HfZrO4 [Pc], Mg on Hf's site next to N on O's site, polar orthorhombic phase, Hf and Zr in alternate (001) planes, charge +3, on the O site with 2 Hf at 2.04 to 2.13 Å and 1 Zr at 2.17 Å
functional: DFT (r2SCAN)
QTAIM charge of a single O atom 3.1 Å away from the defect centre: -1.30 e
mean Bader charge on 4 O atoms at 3.2 Å from the defect centre: -1.35 e
QTAIM charge of a single O atom 3.4 Å away from the defect centre: -1.32 e
QTAIM charge of a single O atom 3.5 Å away from the defect centre: -1.33 e
QTAIM charge of a single Zr atom 3.8 Å away from the defect centre: 2.65 e
QTAIM charge of a single O atom 4.0 Å away from the defect centre: -1.35 e

interfacial Ge dangling bond (Si₂Ge back-bonds) at SiO₂ on unstrained Si₀.₇₅Ge₀.₂₅(001), 1.4 angstroms inside the Si₀.₇₅Ge₀.₂₅ from interface 1
functional: hybrid DFT (HSE06)
remark: one site in one model; this method failed its lab check on Si and SiC
E(+1/0) − E_V, with E_V of Si₀.₇₅Ge₀.₂₅: 0.16 eV
E(0/-1) − E_V, with E_V of Si₀.₇₅Ge₀.₂₅: 0.79 eV

Hf-substituted perovskite SrTiO₃ (1 Hf on Ti sites per 4 formula units), commensurately strained (001) thin film on SrMoO₃, film space group P1
functional: r2SCAN+rVV10
remark: not checked against measurements; for one orientation of the dopants
elastic strain energy relative to the stress-free state: 7.0 meV per formula unit
average in-plane stress (tensile positive): 1.9 GPa
in-plane biaxial strain (tensile positive): 0.39 %

α-cristobalite SiO₂(101) surface with 2.4 OSi(CH3)3 and 2.4 OH groups per nm², O atom (in OH; bonded to H, and to C of the surface; accepting an H bond from O, donating an H bond to O) of reacted H2O2 (split into CH4O (with CH3 from the slab, with no bond to the surface) and OH (on Si)), coverage = 0.61/nm2
functional: r2SCAN ΔSCF on r2SCAN+rVV10 geometries
remark: not checked against measurements; one of several forms of this termination; other products may be lower
ΔBE(O 1s) vs. O bonded to H and O in H₂O₂(g): -3.28 eV
initial-state part of the O 1s shift (relative to O bonded to H and O in gaseous H2O2): -1.78 eV
final-state (screening) part of the O 1s shift (relative to O bonded to H and O in gaseous H2O2): -1.50 eV

bare α-Al2O3(0001), top Al atom (originally bonded to 3 O) carrying 1 Me2amd (the surface has 1 H on its O atoms; Me2amd = N,N'-dimethylacetamidinate), 1.37 nm² cell
functional: r2SCAN+rVV10
remark: a state may be metastable
q_Bader(Al): 2.56 e
total Bader charge of the ligands: -0.82 e
Δz of the Al atom (positive outward): 0.72 Å
minimum Al-surface bond length: 1.71 Å
number of surface bonds retained by the Al atom: 3

pre-reaction complex of the gas-phase oxidative addition CuI + NH₃ → CuH(NH₂)I, spin singlet
functional: ωB97M-V//ωB97X-D3(BJ)
remark: not checked against measurements
H(298 K) − ΣH(free reactants, 298 K): -148.1 kJ mol⁻¹

gas-phase dissociative ionization e⁻ + Si(vinyl)F → Si(vinyl) + F⁺ + 2 e⁻
functional: ωB97M-V//ωB97X-D3(BJ)
remark: not checked against measurements
thermodynamic threshold (T = 0 K): 23.77 eV

gas-phase dissociative ionization e⁻ + Zr(OMe)2 → Zr(OMe)⁺ + OCH3 + 2 e⁻
functional: PBE0-D3(BJ)//ωB97X-D3(BJ)
remark: not checked against measurements; a ground state's spin is unsure
thermodynamic threshold (T = 0 K): 10.65 eV

gas-phase ion-pair formation e⁻ + EtCOOH → CH2C(O)OH⁻ + CH3⁺ + e⁻, parent molecule: propionic acid
functional: r2SCAN-D4//ωB97X-D3(BJ)
remark: not checked against measurements
thermodynamic threshold (T = 0 K): 11.86 eV

amorphous In-Ga-Zn oxide (In:Ga:Zn = 3:1:2), Zn atom (bonded to 4 O; 2.95 Å from the defect) at an O vacancy holding two H (charge 0; as two H on metals; the missing O was bonded to 2 In and 1 Ga; nearest metals In at 1.8 Å, Ga at 2.1 Å, In at 2.4 Å, Ga at 3.1 Å and Zn at 3.4 Å)
functional: DFT (r2SCAN)
remark: such values missed their lab check; a learned potential made the glass; includes a lasting rearrangement of the glass
⁶⁷Zn C_Q: 27.0 MHz
asymmetry parameter of the nuclear quadrupole interaction: 0.89

amorphous In-Ga-Zn oxide (In:Ga:Zn = 2:1:2), O atom (bonded to 1 Ga and 3 Zn; 2.95 Å from the defect) at an O vacancy holding one H (charge +1; as H on metal; the missing O was bonded to 1 In, 1 Ga and 2 Zn; nearest metals Zn at 2.0 Å, Zn at 2.0 Å, Ga at 2.2 Å, In at 2.9 Å and Zn at 3.1 Å)
functional: DFT (r2SCAN)
remark: such values missed their lab check; a learned potential made the glass; includes a lasting rearrangement of the glass
¹⁷O NMR quadrupolar coupling parameter C_Q: -2.37 MHz
asymmetry parameter of the nuclear quadrupole interaction: 0.69

slab of Si(100)-(2×1) with each dimer atom capped by one H and 1.7 caps per nm² subsequently exchanged for F, recoil ejection of F from the surface, single trajectory, topmost F bonded to 1 surface Si atom and given 6.778 eV of kinetic energy along the outward normal, 1.18 nm² supercell, T = 0 K
functional: r2SCAN molecular dynamics
vertical rise Δz of F at 6.78 fs: 0.53 Å
vertical rise Δz of F at 14.87 fs: 1.06 Å
vertical rise Δz of F at 23.87 fs: 1.54 Å
vertical rise Δz of F at 35.87 fs: 2.04 Å
vertical rise Δz of F at 49.37 fs: 2.51 Å